Calculated properties

formula  space group  case  functional  remark  result
monoclinic HfO2  P21/c  B on Hf's site  DD-RSH-CAM  -  d_min(B–O), q = +3 1.37 Å; displacement of B from the lattice site in charge state +3 1.29 Å; d_min(B–O), q = 0 1.36 Å; displacement of B from the lattice site in charge state 0 1.30 Å; d_min(B–O), q = -1 1.36 Å; displacement of B from the lattice site in charge state -1 1.27 Å
orthorhombic ordered Hf0.5Zr0.5O2  Cmmm  interstitial B (B_i)  DD-RSH-CAM  -  d_min(B–O), q = +3 1.49 Å; d_min(B–O), q = -3 1.55 Å; d_min(B–O), q = -4 1.56 Å; d_min(B–O), q = -5 1.56 Å
anatase TiO2  I41/amd  B on Ti's site  r2SCAN meta-GGA  this charge state isn't settled  d_min(B–O), q = +3 1.41 Å; displacement of B from the lattice site in charge state +3 0.96 Å; d_min(B–O), q = +2 1.40 Å; displacement of B from the lattice site in charge state +2 1.01 Å; d_min(B–O), q = -1 1.37 Å; displacement of B from the lattice site in charge state -1 1.12 Å